{"compound": "a bilayer of GaSe-type GaInTe2 (Te-In-Ga-Te from the bottom) on GaSe-type GaInTe2 (Te-Ga-In-Te from the bottom) in AbbA AccA stacking", "system": "sites lettered from the bottom, anions in capitals", "method": "HSE06-D3(BJ) on r2SCAN+rVV10 geometries", "remark": "not checked against measurements; sensitive to the layer spacing, which this method didn't relax", "E_rel vs. AbbA BaaB stacking [meV per unit cell]": 154.11}